Computed values

* Au4Hf2ZrSn4 in Fmm2, orthorhombic, Bi-for-Sn substitution (site 1 of 2), 1 in 12: r2SCAN meta-GGA theoretical largest energy gap near the Fermi level 0.532 eV, theoretical energy gap between occupied and unoccupied states 0.000 eV
* Zn7S4Se3 in R3, neutral Se-on-S antisite (site 1 of 2), 28-atom cell: HSE06 hybrid DFT theoretical largest energy gap near the Fermi level 2.780 eV, theoretical energy gap between occupied and unoccupied states 2.780 eV
* NaF3 in R-3m, rhombohedral: WC theoretical largest energy gap near the Fermi level 1.989 eV, theoretical energy gap between occupied and unoccupied states 1.989 eV
* potassium germyl in Pmn2_1, orthorhombic, neutral vacant Ge site, 40-atom cell: PBEsol+D3 theoretical largest energy gap near the Fermi level 2.135 eV, theoretical energy gap between occupied and unoccupied states 2.135 eV